Computed values

When L11 PtCu (R-3m, No. 166) (+1% biaxial strain in the (0001) plane) is calculated with BLYP, the DOS within ~0.2 eV of EF is 0.478 states/eV per atom, the average vF is 6.712 10⁵ m/s and the ⟨σ∥⟩ (tension positive) is 2.446 GPa.
We ran PBE+D3(BJ) on LiPO2H2 (C2/m, No. 12) and found that its heat of formation is -1.41 eV/atom.